First-principles data

- As₄S₃ (R3): r2SCAN+rVV10 formation energy from the elements -0.09 eV per atom